diffusion of the Si vacancy along the (211) twin boundary in C11b MoSi2 was studied in RPBE (remark: not checked against measurements), where its defect segregation energy, E_seg, from the MoSi₂ bulk to the boundary (negative for attraction) equals -0.74 eV.